DFT results

- NbIrCo (space group P63/mmc): PBEsol single-crystal elastic constant C33 540.5 GPa, single-crystal elastic constant C44 107.6 GPa, ν_H 0.308, polycrystalline longitudinal elastic wave velocity v_l 5.734 km s⁻¹, S-wave velocity of the polycrystalline material 3.021 km s⁻¹, Debye temperature (elastic) 421.0 K
- Sn2TiTe6 (space group P-3m1): rVV10 frequency of the lowest Γ-point optical mode (negative values denote imaginary frequencies) 13.44 cm^-1
- P2 Sn1 Zn1 (space group P4̄m2), +0.8% (001) biaxial strain: PBEsol ΔE vs. the undeformed cell 0.902 meV/atom, avg. in-plane stress (+ = tension) 0.860 GPa
- full-Heusler MnCo₂Al: r2SCAN+rVV10 average DOS within approximately ±0.2 eV of the Fermi level 0.551 states/eV per atom, average v_F 1.892 10⁵ m/s, spin polarization ratio near the Fermi energy 35.45 %, max. atomic spin moment m_s 2.894 μ_B
- Cs3Br2I (space group P-3m1): HSE06+BSE 589 nm refractive index with excitonic contributions included 1.834
- BaHfBi2 (space group R-3m), +1% biaxial strain in the (0001) plane: HSE06 computed bandgap energy 0.00 eV
- LiCa2AgBr6 (space group R3): PBEsol frequency of the lowest Γ-point optical mode (negative values denote imaginary frequencies) 44.74 cm^-1, ⟨ε_∞⟩ 3.728, directionally averaged long-wavelength refractive index 1.931, linear birefringence (e-ray index minus o-ray index) 0.003
- Ca2CuNi2 (space group Immm): PBEsol frequency of the lowest Γ-point optical mode (negative values denote imaginary frequencies) 116.9 cm^-1, λ_ep 0.169, electron mean free path (EMFP) at 300 K 13.66 nm
- ScZn5 (space group F-43m): LDA E_form -0.13 eV atom⁻¹
- chalcopyrite AgGaTe₂, -2.25% [110] uniaxial strain, lateral dimensions fixed: GLLB-SC computed bandgap energy 0.92 eV; vs experiment: unstrained AgGaTe2 (chalcopyrite, I-42d): band gap = 1.32 eV (298 K, direct)
- Al1 As2 In3 Sb2 (space group Pmm2), uniaxial strain ε = +1% along [010]: r2SCAN (remark: without LO-TO splitting) highest phonon wavenumber at q = 0 (without LO–TO splitting) 321 cm^-1
- Al1 Au1 Pd2 (space group P4/mmm): PET-OMAD-S (machine-learned potential) E_form -0.63 eV atom⁻¹
- Ru1 Ti3 (space group Fm3̄m): HSE06 (remark: doubtful: the cells may be in different spin or electronic states, so their differences needn't come from the stated change) volume 15.3 Å^3/atom
- Li1 N3 (space group R3̄m): r2SCAN (remark: doubtful) harmonic average of the effective mass of holes over crystal directions 2.024 m₀
- As1 Nb8 P7 (space group Cmm2), +0.8% (010) biaxial strain: r2SCAN+SOC average DOS within approximately ±0.4 eV of the Fermi level 0.234 states/eV per atom, ΔE vs. the undeformed cell 2.043 meV/atom, avg. in-plane stress (+ = tension) 2.466 GPa
- Au2 Cu1 In6 Pd3 (space group R3̄): SevenNet-l3i5 (machine-learned potential) volume 21.5 Å^3/atom
- Ba1 Ca2 O3 (space group Immm): MACE-MPA-0 (machine-learned potential) G_VRH 50.46 GPa, Hill-averaged Young's modulus 126.6 GPa, ν_H 0.254, polycrystalline longitudinal elastic wave velocity v_l 5.917 km s⁻¹, S-wave velocity of the polycrystalline material 3.398 km s⁻¹, Debye temperature (elastic) 438.6 K
- Pb2Mn2S3Te (space group Pm): r2SCAN+rVV10 (remark: not the ground state; doubtful) harmonic average of the effective mass of holes over crystal directions 0.389 m₀
- Al1 Ga3 Sc2 Zn4 (space group C222): r2SCAN (remark: without LO-TO splitting) highest phonon wavenumber at q = 0 (without LO–TO splitting) 321 cm^-1
- Au1 Ga1 Se2 (space group I4̄2m): r2SCAN static k value 9.6
- Cl6 Cs2 Ir1 Na1 (space group P3̄m1): PET-OMAD-S (machine-learned potential) volume 29.7 Å^3/atom
- B4 Co1 Ni5 Sc2 (space group Cmmm): r2SCAN+rVV10 (remark: doubtful: the cell and its end members may not have kept one structure) mixing enthalpy with respect to P6/mmm ScCo₃B₂ and P6/mmm ScNi₃B₂ -10.75 meV/atom
- Al4 As1 Bi2 Sb1 (space group P2/m), at 1.5 GPa: PET-MAD-S 1.6 (machine-learned potential) (remark: without LO-TO splitting) highest phonon wavenumber at q = 0 (without LO–TO splitting) 273 cm^-1
- Cd4 Mg1 Te5 (space group I4̄m2), -3% biaxial (001) strain at constant perpendicular cell length: r2SCAN ΔE vs. the undeformed cell 17.86 meV/atom, avg. in-plane stress (+ = tension) -2.920 GPa
- Co4 Nb1 Si4 Ta3 (space group P4̄3m): M06-SX volume 14.4 Å^3/atom
- Sr2Au2ZnSi5 (space group Amm2): r2SCAN average DOS within approximately ±0.2 eV of the Fermi level 0.348 states/eV per atom
- K1 Na1 Te2 Zn1 (space group I4̄m2): r2SCAN volume 31.5 Å^3/atom
- C4 Si3 Ti1 (space group P4̄m2), at 8 GPa: HSE06 computed bandgap energy 1.88 eV
- stannite Cu₂CdGeSe₄: r2SCAN+rVV10 volume 22.8 Å^3/atom
- Ir5Ni (space group P4/mmm), -2% biaxial strain in the (110) plane: vdW-DF average DOS within approximately ±0.2 eV of the Fermi level 1.130 states/eV per atom, ΔE vs. the undeformed cell 18.18 meV/atom, avg. in-plane stress (+ = tension) -10.41 GPa
- Be1 Mg4 S4 Te1 (space group R3m): HSEsol computed bandgap energy 1.84 eV
- Ca2VO3 (space group Immm): vdW-DF-cx computed bandgap energy 1.20 eV